Calculated properties

We ran RPBE//r²SCAN+rVV10 on the reaction O-H* + (O)2InMe* → (O)3In* + CH4 (later ligand exchange; following O-H* + InMe3 → O-InMe2* + CH4 and then O-H* + O-InMe2* → (O)2InMe* + CH4; the grafted In is bonded to two O of the surface) on amorphous SiO2 with 4.1 OH per nm² (1.45 nm² cell) (remark: not checked against measurements; may be largely strain; one patch of a glass that a learned potential made) and found that its reaction energy to the separated products is 0.53 eV.
When the decomposition step of surface-bound cyclic CH2CH2CH2CH2CH2CH2CH2CH2 to cyclic CH2CH2CH2CH2CH2CH2CH2CH plus adsorbed H on Cu(111) is calculated with optB88-vdW//rev-vdW-DF2 (remark: not checked against measurements), the reaction energy with each species adsorbed separately is 1.13 eV.
When SiClI* → SiCl* + I* on the Si-terminated TaSi2(10-12) surface is calculated with r²SCAN+rVV10//rev-vdW-DF2 (remark: not checked against measurements; the surface itself rearranges), the reaction energy with each species adsorbed separately is -1.03 eV.
When the reaction Al(CH3)2F* → Al(CH3)2* + F* on Al/Ni-terminated NiAl(110) is calculated with rev-vdW-DF2 (remark: this method puts whole depositions too far uphill), the reaction energy with each species adsorbed separately is 0.59 eV.
We ran rev-vdW-DF2 on the SiH2F* → SiH2* + F* step on ruthenium/silicon-terminated CsCl-type RuSi(110) (remark: not checked against measurements) and found that its reaction energy with each species adsorbed separately is 0.89 eV.
When the reaction Mo(CH2CHCH2)(Cp)* → Mo(CH2CHCH2)* + (Cp)* on Mo(110) is calculated with optB88-vdW//rev-vdW-DF2 (remark: this method puts whole depositions too far uphill), the reaction energy with each species adsorbed separately is -0.10 eV.
When the decomposition of adsorbed C2H2 to adsorbed CHC and adsorbed H on the nitrogen-terminated (10-11) face of ε-TaN is calculated with optB88-vdW//rev-vdW-DF2 (remark: not checked against measurements), the reaction energy with each species adsorbed separately is 0.06 eV.
We ran r²SCAN+rVV10//rev-vdW-DF2 on SiH2Cl2* → SiH2Cl* + Cl* on the Si-terminated Mo5Si3(110) surface (remark: not checked against measurements) and found that its reaction energy with each species adsorbed separately is -0.88 eV.
When the ALD surface step IrCl* + H* → Ir* + HCl* on the Al/Ir-terminated IrAl(110) slab is calculated with rev-vdW-DF2 (remark: this method puts whole depositions too far uphill), the reaction energy with each species adsorbed separately is 1.92 eV.
We ran r²SCAN+rVV10//rev-vdW-DF2 on the reaction Ru(Me-amd)2(CO)2* + O* → Ru(CH3NC(CH3)NCH2)(Me-amd)(CO)2* + OH* on Ru(10-15) (Me-amd: N,N'-dimethylacetamidinate) (remark: this method puts whole depositions too far uphill) and found that its reaction energy with each species adsorbed separately is 0.10 eV.
When the reaction AlH(CH3)2* + RhCl(CO)2* → AlH(CH3)2Cl* + Rh(CO)2* on Al/Rh-terminated RhAl(110) is calculated with rev-vdW-DF2 (remark: this method puts whole depositions too far uphill; a bond is so stretched that an adsorbate may be little more than its pieces), the reaction energy with each species adsorbed separately is -0.78 eV.
When the etch step (*N)3Si(NH2) + HF(g) → (*N)2SiF(NH2) + *NH (HF breaking the Si-N back bond) on amorphous Si3N4 with 4.3 NH2 and 4.3 NH per nm² (at the Si that starts bonded to N at 1.72, N at 1.75, N at 1.77 and N at 1.77 Å, whose 1.77 Å bond breaks, 1.16 nm² cell) is calculated with rev-vdW-DF2//r²SCAN+rVV10 (remark: not checked against measurements; its edge-sharing tetrahedra may be unusually reactive; one patch of a glass that a learned potential made; one site of one small amorphous model; the surface is metastable, as it has a lower form), the ΔE (separated reactants → product) is -1.04 eV.
When the reaction TiNCl2* → TiNCl* + Cl* on N/Ti-terminated TiN(100) is calculated with rev-vdW-DF2 (remark: this method puts whole depositions too far uphill), the reaction energy with each species adsorbed separately is 1.22 eV.
When the reaction [C5H13O2Si]* + HfCl4 → Cl* + [C5H13O2Si]HfCl3* at a full inhibitor layer of trimethoxy(propyl)silane (bound by Si(nPr)(OMe)3 + H* → SiC5H13O2* + CH4O; 2.3 per nm²) on hydroxylated monoclinic ZrO2(-111) with 4.5 bridging OH nm⁻² (1.33 nm² periodic slab model) is calculated with HSE06-D3(BJ)//r²SCAN+rVV10 (remark: not checked against measurements; in the adsorbed product the ligand only bridges to the surface; other bonds change too), the E(adsorbed products) − E(separated reactants) is -0.52 eV.
When the reaction O-H* + Hf(NMe2)4 → O-Hf(NMe2)3* + HNMe2 (Hf(NMe2)4 = tetrakis(dimethylamido)hafnium) at a full inhibitor layer of trimethoxy(propyl)silane (bound by Si(nPr)(OMe)3 + H* → SiC5H13O2* + CH4O; 2.5 per nm²) on amorphous HfO2 with 6.7 OH per nm² (1.19 nm² cell) is calculated with optB88-vdW//r²SCAN+rVV10 (remark: not checked against measurements; one patch of a glass that a learned potential made), the E(adsorbed products) − E(separated reactants) is 0.44 eV and the ΔE_rxn (separated reactants → separated products) is 0.30 eV.
When the etch step *RhF + *F → RhF2(g) (the Rh is an adatom, and takes F from the terrace) on Rh(111) with 4.0×10¹⁴ F/cm² on its terrace (in-plane supercell area: 0.99 nm2) is calculated with r²SCAN+rVV10 (remark: not checked against measurements; its electronic state is in doubt; r2SCAN+rVV10's magnetism here may be an artefact; the open-shell product is less sure), the reaction energy to the separated products is 2.92 eV and the energy to desorb the gaseous product from its lowest-energy adsorbed form found is 3.59 eV.
We ran RPBE//rev-vdW-DF2 on splitting of CH2NH* into co-products CH2* and NH* on the (111) face of platinum (remark: not checked against measurements) and found that its reaction energy with each species adsorbed separately is 0.13 eV.
When the surface reaction MoI4_ads + H_ads → MoI3_ads + HI_ads on Si-terminated tetragonal MoSi2(112) is calculated with RPBE//rev-vdW-DF2 (remark: this method puts whole depositions too far uphill), the reaction energy with each species adsorbed separately is -0.31 eV.
When the reaction Al(CH2CHCH2)(N(CH3)2)2* → Al(CH2CHCH2)(N(CH3)2)* + N(CH3)2* on Al/Co-terminated CoAl(110) is calculated with rev-vdW-DF2 (remark: this method puts whole depositions too far uphill; the program warned about an electronic state), the reaction energy with each species adsorbed separately is 0.16 eV.
When the reaction Ru(EtCp)* + H2 → RuH* + EtCpH on amorphous Ta2O5 with 4.7 OH per nm², carrying the product of O-H* + Ru(EtCp)2 → O-Ru(EtCp)* + EtCpH (1.27 nm² cell) is calculated with HSE06-D3(BJ)//r²SCAN+rVV10 (remark: not checked against measurements; a structure isn't fully relaxed; one patch of a glass that a learned potential made; other bonds change too; the slab has a lower form), the ΔE_rxn (separated reactants → separated products) is 4.13 eV and the energy of desorption of the volatile product is 3.92 eV.
When the decomposition CH2CHC* → CHCHC* + H* over Si-terminated IrSi(011), indexed with b < a < c is calculated with r²SCAN+rVV10//rev-vdW-DF2 (remark: not checked against measurements), the reaction energy with each species adsorbed separately is 0.07 eV.
We ran r²SCAN+rVV10 on the etch step (*Si)SiF3 + HF(g) + H2O(g) → *SiH + H2O(g) + SiF4(g) (HF breaking the last Si-Si back bond, with H2O as the proton's relay; once the site has reacted with 2 HF) on Si(111) with one H on each top Si atom (in-plane supercell area: 1.15 nm2) (remark: not checked against measurements; the product probably lies well above its usual form) and found that its ΔE_rxn (separated reactants → separated products) is -0.93 eV.
We ran r²SCAN+rVV10 on the reaction [C2H3O2]* + Ru(tmm)(CO)3 → [C2H3O2]Ru(tmm)(CO)2* + CO (Ru(tmm)(CO)3 = tricarbonyl(trimethylenemethane)ruthenium) at a full inhibitor layer of acetic acid (bound by AcOH → C2H3O2* + ½ H2; 6.8 per nm²) on bare (0001) face of cobalt (1.47 nm² periodic slab model) (remark: not checked against measurements; the separated products may be too high) and found that its ΔE_rxn (separated reactants → separated products) is 1.15 eV.
We ran rev-vdW-DF2 on r²SCAN+rVV10 geometries on the reaction Ti-O + H2O → Ti-OH + H-O of one molecule with one Ti-O bond in glassy SrTiO3 (at one 1.8 Å bond of the attacked TiO5 unit, selected for low transition-state energy, the leaving O bound to 1 Ti and 3 Sr at 100°, 100° and 106° from the bond) (remark: the same calculation in r2SCAN+rVV10 missed its lab check on reaction energies; a learned potential made the glass; other bonds change too; the search is unsure in glasses with a metal; the attacked bond doesn't fully break) and found that its E(product) − E(empty glass) − E(free molecule) is -0.54 eV.